We ran ωB97M-V with measured sublimation enthalpies on the overall ALD reaction MoO₂I₂(g) + 3 CH₃OH(g) → Mo(s) + 3 HCHO(g) + 2 H₂O(g) + 2 HI(g) (remark: this method missed its lab check) and found that its reaction enthalpy ΔH at T = 298 K is 1.78 eV.
We ran ωB97M(2) with measured sublimation enthalpies on the reaction IrF6(g) + (CH3)2NNH2(g) → Ir(s) + 2 HCN(g) + 6 HF(g) (remark: the same calculation in ωB97M-V missed its lab check) and found that its reaction enthalpy ΔH at T = 298 K is -5.04 eV.
We ran ωB97M(2) with measured sublimation enthalpies on the reaction Rh(Me-amd)(CO)2(g) + 5/4 O2(g) → Rh(s) + 2 HCN(g) + 3 CO(g) + CH4(g) + 3/2 H2O(g) (Me-amd: N,N'-dimethylacetamidinate) (remark: the same calculation in ωB97M-V missed its lab check) and found that its reaction enthalpy ΔH at T = 298 K is -2.54 eV.
We ran CCSD(T) with measured sublimation enthalpies on the reaction Ru(EtCp)2(g) + 28 H2O(g) → Ru(s) + 14 CO2(g) + 37 H2(g) and found that its reaction enthalpy ΔH at T = 298 K is 12.91 eV.